{"formula": "Zr3Ir2PdZnIn2", "sg": "No. 38", "xc": "r2SCAN", "ΔE_f [eV atom⁻¹]": -0.77}
{"formula": "C3H5Br5NNb", "sg": "Pna21", "xc": "optB88-vdW", "remark": "doubtful: it includes the strain energy of another functional's geometry", "ΔE_f [eV atom⁻¹]": -0.57}
{"formula": "C7H5Bi", "sg": "Pc", "xc": "optB88-vdW", "remark": "doubtful: it includes the strain energy of another functional's geometry", "ΔE_f [eV atom⁻¹]": 0.34}
{"formula": "Ag2HgSnSe3Te", "sg": "No. 8", "xc": "LDA", "ΔE_f [eV atom⁻¹]": -0.12}
{"formula": "YAu2Cu3O6", "sg": "No. 12", "xc": "MACE-MPA-0 (machine-learned potential)", "ΔE_f [eV atom⁻¹]": -0.97}
{"formula": "CSi5", "sg": "No. 21", "xc": "MS0", "ΔE_f [eV atom⁻¹]": 0.22}
{"formula": "BaHfPd2Sb2", "sg": "No. 164", "xc": "PBEsol", "ΔE_f [eV atom⁻¹]": -0.88}
{"formula": "VTi5Al2", "sg": "No. 166", "xc": "HSE06", "remark": "doubtful: it includes the strain energy of another functional's geometry", "ΔE_f [eV atom⁻¹]": -0.33}
{"formula": "Cd4MgSe5", "sg": "No. 82", "xc": "LDA", "remark": "doubtful: it includes the strain energy of another functional's geometry", "ΔE_f [eV atom⁻¹]": -0.66}
{"formula": "Fe3Ga2Si4", "sg": "No. 63", "xc": "r2SCAN", "ΔE_f [eV atom⁻¹]": -0.14}
{"formula": "Mg4In3Ga", "sg": "No. 123", "xc": "PET-OMat-S (machine-learned potential)", "ΔE_f [eV atom⁻¹]": -0.11}
{"formula": "HfPo", "sg": "P63/mmc", "xc": "TM", "ΔE_f [eV atom⁻¹]": -0.07}
{"formula": "CuBiSeTe", "sg": "No. 166", "xc": "LDA", "remark": "doubtful: it includes the strain energy of another functional's geometry", "ΔE_f [eV atom⁻¹]": -0.08}
{"formula": "NbAg2", "sg": "No. 191", "xc": "TPSS", "ΔE_f [eV atom⁻¹]": 0.22}
{"formula": "Mg4RhPdGe2", "sg": "No. 187", "xc": "r2SCAN", "ΔE_f [eV atom⁻¹]": -0.50}
{"formula": "Ba2GeSe2S2", "sg": "P21/m", "xc": "r2SCAN", "ΔE_f [eV atom⁻¹]": -1.64}
{"formula": "RbMgSb", "sg": "No. 129", "xc": "rSCAN", "ΔE_f [eV atom⁻¹]": -0.72}
{"formula": "Ca2PtPdPb4", "sg": "No. 38", "xc": "PBEsol", "ΔE_f [eV atom⁻¹]": -0.52}
{"formula": "Zr3B2", "sg": "No. 127", "xc": "MACE-MPA-0 (machine-learned potential)", "ΔE_f [eV atom⁻¹]": -0.46}
{"formula": "Zr6FeMg5", "sg": "No. 71", "xc": "r2SCAN", "ΔE_f [eV atom⁻¹]": 0.11}
{"formula": "CsIn4I5", "sg": "R-3m", "xc": "PET-OMat-S (machine-learned potential)", "ΔE_f [eV atom⁻¹]": -0.79}
{"formula": "MgHgSn2Sb4", "sg": "No. 82", "xc": "LDA", "ΔE_f [eV atom⁻¹]": -0.04}
{"formula": "WSn2S4Se2", "sg": "P3m1", "xc": "LDA", "remark": "doubtful: it includes the strain energy of another functional's geometry", "ΔE_f [eV atom⁻¹]": -0.31}
{"formula": "ZnHgAs2P2", "sg": "C2", "case": "C2 order with 83% unlike pairs", "xc": "r2SCAN", "remark": "doubtful: it includes the strain energy of another functional's geometry", "ΔE_f [eV atom⁻¹]": -0.03}